Calculated properties

orthorhombic ordered Mg₀.₅Hg₀.₅Se (Pmn2₁, no. 31)
functional: r2SCAN + SOC
remark: The undoped crystal's own electrons and holes change the coefficient by 10 μV/K or more up to 10¹⁸ per cm³ at 900 K, and the second set's often at heavier doping and lower temperature too. Those values hang on the gap, and on giving electrons and holes the same relaxation time. r2SCAN usually makes a gap too narrow. HSE06 gives these bands a gap of 1.28 eV
intrinsic Seebeck coefficient at 600 K with DOS scattering: -706 uV/K
intrinsic Seebeck coefficient at 900 K with DOS scattering: -472 uV/K

tetragonal Hf2 O5 Se2 Y2 (I4/mmm, no. 139), holes
functional: HSE06 + SOC
thermopower at 600 K for a doping level of 1e+18 cm⁻³: 529 uV/K
thermopower at 600 K for a doping level of 1e+19 cm⁻³: 330 uV/K
thermopower at 600 K for a doping level of 1e+20 cm⁻³: 139 uV/K
thermopower at 600 K for a doping level of 1e+21 cm⁻³: 43 uV/K

Ni₂GaO₂(BO₃) ludwigite
functional: HSE06
ion-clamped dielectric constant: 3.79
refr. index: 1.95
birefringence: 0.074
reflectivity below the band gap: 0.103
α_e: 9.61 Å³ per formula unit

orthorhombic In1 O6 Y3 (Cmc2₁, no. 36), T = 300 K
functional: r²SCAN
κ_ph: 3.6 W m⁻¹ K⁻¹
lattice thermal conductivity without isotope scattering: 3.6 W m⁻¹ K⁻¹
κ_L at 100 nm grain size: 2.8 W m⁻¹ K⁻¹
lattice thermal diffusivity (D_lat): 1.5 mm²/s
constant-volume heat capacity: 2.43 MJ/(m³ K)
specific-heat-weighted anharmonic phonon linewidth in percent of frequency: 2.2

monoclinic Ga4 Nb1 O8 (C2/m, no. 12)
functional: r2SCAN and PBEsol+U
frequency of the strongest IR mode: 393 cm^-1
infrared intensity I_IR of the strongest IR-active phonon: 2428 km/mol
total infrared absorption intensity: 10659 km/mol
highest polar LO phonon frequency: 804 cm^-1

rhombohedral Ni1 O3 Sn1 (R3c, no. 161)
functional: r2SCAN+U and HSE06
elastic modulus c11: 327 GPa
elastic modulus c12: 147 GPa
elastic modulus c13: 134 GPa
elastic modulus c33: 280 GPa
elastic modulus c44: 103 GPa
elastic modulus c14: -3.9 GPa

Sr2CaO3 (P-3m1), at 600 K
functional: r²SCAN
frequency at which the normalised accumulated lattice thermal conductivity for 100 nm crystallites reaches 50%: 95 cm^-1
frequency at which the normalised accumulated lattice thermal conductivity for 100 nm crystallites reaches 90%: 260 cm^-1

orthorhombic Cs1 N7 P4 (Pnma, no. 62)
functional: r²SCAN
rms displacement of N along the a axis at 298 K: 0.074 Å
RMS atomic displacement (N, b axis, 298 K): 0.069 Å
u_rms of N along c at 298 K: 0.070 Å

monoclinic Ge1 O8 P2 Pb1 (C2/c, no. 15)
functional: r²SCAN
rms displacement of Pb along the a axis at 298 K: 0.099 Å
RMS atomic displacement (Pb, b axis, 298 K): 0.105 Å
u_rms of Pb along c at 298 K: 0.137 Å
rms displacement of Ge along the a axis at 298 K: 0.069 Å
RMS atomic displacement (Ge, b axis, 298 K): 0.060 Å
u_rms of Ge along c at 298 K: 0.064 Å

hexagonal Cu1 S7 Sn1 Y3 (P6₃, no. 173)
functional: r²SCAN
remark: signs depend on the cell's orientation
electronic EO coefficient r33^el: -0.41 pm/V
electronic EO coefficient r51^el: -0.24 pm/V
electronic EO coefficient r13^el: -0.24 pm/V
electronic EO coefficient r41^el: 0.00 pm/V

orthorhombic Cl1 F5 Ge1 O2 (C222₁, no. 20)
functional: r2SCAN+rVV10 and r2SCAN
position of the strongest Raman peak: 1131 cm^-1
integrated intensity of the strongest Raman line as a percentage of the total: 20
scattering efficiency per unit path length and solid angle of the strongest Raman peak: 220 ×10⁻⁹ per cm per sr
Raman efficiency summed over all modes: 1100 ×10⁻⁹ per cm per sr
mean ε_∞: 2.47

MnGeO4 (Cmmm)
functional: r2SCAN+U and HSE06
ion-clamped dielectric constant: 5.85
lattice contribution to the static dielectric constant: 10.5
refr. index: 2.42
birefringence: 0.366
reflectivity below the band gap: 0.172
α_e: 8.23 Å³ per formula unit

tetragonal I1 N1 Th1 (P4/nmm, no. 129), holes
functional: r2SCAN + SOC
thermopower at 900 K for a doping level of 1e+18 cm⁻³: 727 uV/K
thermopower at 900 K for a doping level of 1e+19 cm⁻³: 530 uV/K
thermopower at 900 K for a doping level of 1e+20 cm⁻³: 343 uV/K
thermopower at 900 K for a doping level of 1e+21 cm⁻³: 198 uV/K

hexagonal As4 Ca3 P2 Sr3 (P-62m, no. 189), T = 600 K
functional: r2SCAN+rVV10
cubic anharmonicity of the forces at classical thermal amplitudes as a percentage of the harmonic term: 28
percentage contribution of four-phonon processes to the scattering of heat-carrying phonons: 8
coherence contribution to lattice thermal conductivity in percent: 10

Rb2NaMoF6 (Fm-3m)
functional: r2SCAN+U
one-dimensional r.m.s. amplitude of vibration of rubidium atoms at 298 K: 0.130 Å
one-dimensional r.m.s. amplitude of vibration of sodium atoms at 298 K: 0.101 Å
one-dimensional r.m.s. amplitude of vibration of molybdenum atoms at 298 K: 0.084 Å
one-dimensional r.m.s. amplitude of vibration of fluorine atoms at 298 K: 0.146 Å

orthorhombic Cl4 Cs2 Mg1 (Pnma, no. 62)
functional: r2SCAN+rVV10
constant-volume specific heat capacity at 298 K: 0.383 J g⁻¹ K⁻¹

double perovskite Ba₂LuSbO₆
functional: r²SCAN
remark: without LO-TO splitting
highest Γ-point phonon frequency: 757 cm^-1

rhombohedral Cd1 In1 Sb1 Te1 (R3m, no. 160)
functional: HSE06 + SOC
intrinsic Seebeck coefficient at room temperature: -596 uV/K
intrinsic Seebeck coefficient at 600 K: -339 uV/K
intrinsic Seebeck coefficient at 900 K: -231 uV/K

rhombohedral Li7 Nb1 O6 (R3, no. 146)
functional: r²SCAN
static dielectric constant κ: 13.6

monoclinic Bi3 S6 Sc1 (P2₁/m, no. 11), T = 300 K
functional: r2SCAN+rVV10
frequency at which the normalised accumulated lattice thermal conductivity for 100 nm crystallites reaches 50%: 44 cm^-1
frequency at which the normalised accumulated lattice thermal conductivity for 100 nm crystallites reaches 90%: 167 cm^-1

rhombohedral B2 Ca1 O6 Ti1 (R-3, no. 148), holes
functional: HSE06 + SOC
thermopower at room temperature for a doping level of 1e+18 cm⁻³: 702 uV/K
thermopower at room temperature for a doping level of 1e+19 cm⁻³: 505 uV/K
thermopower at room temperature for a doping level of 1e+20 cm⁻³: 311 uV/K
thermopower at room temperature for a doping level of 1e+21 cm⁻³: 143 uV/K

Lu4Zr3O12 (P1)
functional: r²SCAN
remark: signs depend on the cell's orientation
SHG coefficient d22: 0.89 pm/V
SHG coefficient d12: 0.74 pm/V
SHG coefficient d31: 0.52 pm/V
SHG coefficient d33: 0.44 pm/V
SHG coefficient d16: -0.36 pm/V
SHG coefficient d11: 0.25 pm/V

monoclinic Ba2 La1 O6 Ta1 (C2/m, no. 12)
functional: r²SCAN
percentage change in lattice constant a for a volume change of 1%: 0.34
per cent change in b-axis length for a unit-cell volume change of 1 per cent: 0.38
percentage lattice strain Δc/c at 1% volume dilatation: 0.25

rhombohedral Pr1 Rb1 S2 (R-3m, no. 166), T = 300 K
functional: r2SCAN+rVV10
wavenumber below which vibrational modes carry 50% of the heat current: 54 cm^-1
wavenumber below which vibrational modes carry 90% of the heat current: 108 cm^-1